Simulation summary

* isolated neutral Si–Cu atom pair, lowest electronic state found, spin-unrestricted: scalar-relativistic r2SCAN expectation value of S² (1.1 Å apart) 3.76, expectation value of S² (1.2 Å apart) 3.76, expectation value of S² (1.3 Å apart) 3.76, expectation value of S² (1.4 Å apart) 3.76, expectation value of S² (1.5 Å apart) 0.76, expectation value of S² (1.6 Å apart) 0.76
* isolated neutral S–Cd atom pair, lowest electronic state found, spin-unrestricted: scalar-relativistic r2SCAN expectation value of S² (2 Å apart) 0.00, expectation value of S² (2.2 Å apart) 0.00
* isolated neutral Be–Ag atom pair, lowest electronic state found, spin-unrestricted: scalar-relativistic r2SCAN expectation value of S² (0.125 Å apart) 3.75, expectation value of S² (0.15 Å apart) 3.75, expectation value of S² (0.2 Å apart) 3.75, expectation value of S² (0.25 Å apart) 0.76, expectation value of S² (0.3 Å apart) 0.77, expectation value of S² (0.35 Å apart) 0.76
* isolated neutral Ga–Y atom pair, lowest electronic state found, spin-unrestricted: scalar-relativistic r2SCAN expectation value of S² (0.7 Å apart) 6.02, expectation value of S² (0.8 Å apart) 6.02, expectation value of S² (0.9 Å apart) 6.02, expectation value of S² (1 Å apart) 0.00, expectation value of S² (1.1 Å apart) 0.00, expectation value of S² (1.2 Å apart) 0.00